Crystal & Space group & System & Method & Remark & Ta-rich equilibrium activation enthalpy of interstitial diffusion, with its most stable site as the zero of energy [eV] & C-rich equilibrium activation enthalpy of interstitial diffusion, with its most stable site as the zero of energy [eV] \\
\hline
tantalum carbide (TaC) & Fm$\bar{3}$m, #225 & Mg impurity, chemical potentials bounded by the elemental phases or spontaneous vacancy formation, competing compounds not considered & RPBE on r2SCAN geometries & not checked against measurements & 10.88 & 11.30 \\